DFT results

Compound  Case  Functional  Remark  Change in the barrier to electrons at the gate electrode (positive when the effective work function goes up) [eV]
N vacancy in a sandwich of amorphous Ta2O5 between TiN(001) electrodes  in the electrode, 4.2 Å from interface 1, coordinated by 6 Ti, 8.6×10¹³ cm⁻²  LAK  one site in one model; the oxide holds a little charge at the Fermi level; only its sign was checked against measurements  0.00
H on O's site in a stack of monoclinic ZrO2(010) between TiN(001) electrodes with 5.5 more O per nm²  site coordinated to 1 Ti and 2 Zr, 2.0 Å from the electrode's surface plane at interface 1, 9.2×10¹³ cm⁻²  PBEsol  one site in one model; the defect moves or rebonds away from this site; includes another atom's leaving its site; includes a wider rearrangement of the stack; only its sign was checked against measurements  -0.07
Ti on Al's site in a stack of amorphous Al2O3 between TiN(001) electrodes with 5.2 more O per nm²  2.2 Å from the electrode's outer plane at interface 1, at a site bonded to 1 N + 5 O, 8.6×10¹³ per cm²  PBEsol  one site in one model; only its sign was checked against measurements  -0.17
N_i in the Mo(110)/a-SiO2/Mo(110) stack with 1.8 excess O per nm²  electrode outer plane, interface 1, 8.9×10¹³/cm²  PBEsol  one site in one model; includes a wider rearrangement of the stack; only its sign was checked against measurements  -0.12
N on O's site in a stack of amorphous Al2O3 between Mo(110) electrodes  1.1 Å from the electrode's outer plane at interface 1, at a site bonded to 1 Al + 3 Mo, 8.9×10¹³ per cm²  PBEsol  one site in one model; only its sign was checked against measurements  0.00
Al on W's site in a stack of orthorhombic Hf0.5Zr0.5O2 between W(001) electrodes  in the electrode's outer plane at interface 1, at a site bonded to 2 Hf + 8 W, 7.5×10¹³ per cm²  HSE06  one site in one model; another form of the defect shifts it differently; only its sign was checked against measurements  -0.11
interstitial H in a stack of amorphous HfO2 between TaN(001) electrodes with 4.8 extra O per nm²  located in the electrode at a distance of 3.2 Å from interface #1, areal concentration 8.0×10¹³ cm⁻²  PBEsol  one site in one model; includes a wider rearrangement of the stack; only its sign was checked against measurements  0.03
F on O's site in a stack of amorphous HfO2 and amorphous SiO2 between TiN(001) electrodes with 1.7 more O per nm²  2.1 Å off the electrode's outermost plane at interface 1 (with a-HfO2), site: 2 Hf + 1 Ti, 8.6×10¹³ per cm²  HSE06  one site in one model; only its sign was checked against measurements  -0.17
interstitial H in a stack of monoclinic HfO2(010) between W(110) electrodes with 5.6 more O per nm²  located in the electrode at a distance of 3.3 Å from interface #1, areal concentration 9.4×10¹³ cm⁻²  HSE06  one site in one model; only its sign was checked against measurements  0.00
interstitial H in a stack of monoclinic HfO2(010) between TiN(001) electrodes  3.1 Å inside the electrode from interface 1, 9.4×10¹³ per cm²  LAK  one site in one model; only its sign was checked against measurements  0.02
interstitial H in a stack of orthorhombic Hf0.5Zr0.5O2 between TiN(111) electrodes with 5.6 more O per nm²  2.5 Å from the electrode's outer plane at interface 1, 6.3×10¹³ per cm²  LAK  one site in one model; the oxide holds a little charge at the Fermi level; only its sign was checked against measurements  0.14
C at the position of one O atom in amorphous HfO2 between Ru(0001) electrodes  site coordinated to 3 Hf and 1 Ru, 1.3 Å from the electrode's surface plane at interface 1, 10.5×10¹³ cm⁻²  HSE06  one site in one model; the defect moves or rebonds away from this site; includes another atom's leaving its site; includes a wider rearrangement of the stack; run without spin; only its sign was checked against measurements  0.13
interstitial hydrogen in a monoclinic HfO2(001) stack between TaC(001) electrodes  located in the electrode at a distance of 3.8 Å from interface #2, areal concentration 7.5×10¹³ cm⁻²  LAK  one site in one model; only its sign was checked against measurements  0.01
N_O in an amorphous-Al2O3 stack between W(110) electrodes carrying 6.2×10¹⁴ additional O per cm²  site coordinated to 1 Al and 3 W, 1.2 Å from the electrode's surface plane at interface 1, 8.8×10¹³ cm⁻²  r2SCAN  one site in one model; only its sign was checked against measurements  0.10
La_Al substitution in the TaN(001)/amorphous Al2O3/TaN(001) sandwich containing 4.8 extra O per nm²  interface 1, 2.6 Å from the electrode's outermost plane, site with 4 O neighbours, 8.0×10¹³ per cm²  HSE06  one site in one model; includes a wider rearrangement of the stack; only its sign was checked against measurements  0.37
interstitial hydrogen in a monoclinic HfO2(010) stack between Mo(110) electrodes  1.2 angstrom from the electrode's outer atomic plane at interface no. 1, 9.4×10¹³ per square centimetre  PBEsol  one site in one model; only its sign was checked against measurements  0.00
F_O in an amorphous-SiO2 stack between TiN(001) electrodes carrying 1.7×10¹⁴ additional O per cm²  site coordinated to 2 Si and 1 Ti, 2.0 Å from the electrode's surface plane at interface 1, 8.6×10¹³ cm⁻²  PBEsol  one site in one model; only its sign was checked against measurements  0.13
La substituting for Si in a stack of amorphous SiO2 sandwiched between W(110) electrodes, with 1.8 nm⁻² of excess O  interface 1, 3.0 Å from the electrode's outermost plane, site with 4 O neighbours, 8.8×10¹³ per cm²  HSE06  one site in one model; the defect moves or rebonds away from this site; includes another atom's leaving its site; only its sign was checked against measurements  -0.24
Al on Si's site in a stack of amorphous SiO2 between TaN(001) electrodes with 4.0 more O per nm²  2.4 Å from the electrode's outer plane at interface 1, at a site bonded to 4 O, 8.0×10¹³ per cm²  LAK  one site in one model; the defect moves or rebonds away from this site; includes another atom's leaving its site; only its sign was checked against measurements  0.39
La in place of Hf in the a-HfO2 stack between Ti3AlC(001) electrodes  site coordinated to 1 Al and 5 O, 2.7 Å from the electrode's surface plane at interface 1, 7.2×10¹³ cm⁻²  LAK  one site in one model; only its sign was checked against measurements  0.11
interstitial hydrogen in a monoclinic HfO2(010) stack between Pt(111) electrodes  located in the electrode at a distance of 3.8 Å from interface #1, areal concentration 9.4×10¹³ cm⁻²  HSE06  one site in one model; only metastable here; run without spin; only its sign was checked against measurements  0.02